Calculated properties

With DFT-PBEsol, we obtain for VNO (space group I41md) a formation energy per atom of -1.41 eV/atom.
Calculations on NbMoS4 (space group Amm2) with GFN1-xTB (tight binding) (remark: doubtful: it relaxed to a cell whose proportions differ from the given one's by over 8%; without LO-TO splitting) yield a highest optical phonon frequency at Γ of 375 cm⁻¹.
With GAM, we obtain for AgCuAlGaTe4 (space group I-4) a transverse acoustic velocity vT in polycrystalline form of 1.871 km/s and a θD^el of 196.2 K.
With r2SCAN+D4, we obtain for RbK2H3 (space group Immm) (remark: doubtful) an electron effective mass of 0.54 m_0.
With DFT-r2SCAN, we obtain for TiAl (space group Fd-3m) (remark: without LO-TO splitting) a highest optical phonon frequency at Γ of 291 cm⁻¹.
Calculations on half-Heusler HfPtGe (space group F-43m) (+3.6% [001] uniaxial strain) with DFT-r2SCAN yield a strain energy per atom of 9.586 meV atom⁻¹ and a uniaxial stress (tension positive) of 4.412 GPa.
With DFT (LDA), we obtain for TiTaNbIr (space group F-43m) (-1% isotropic strain within the (001) plane) a near-Fermi-level density of states (DOS, window half-width ≈ 0.2 eV) of 0.738 states/eV per atom and a ⟨vF⟩ of 3.688 10⁵ m/s.
With GFN1-xTB (tight binding), we obtain for AuGa2AlAs4 (space group I-42m) a frequency of the lowest Γ-point optical mode (negative values denote imaginary frequencies) of 48.43 cm⁻¹.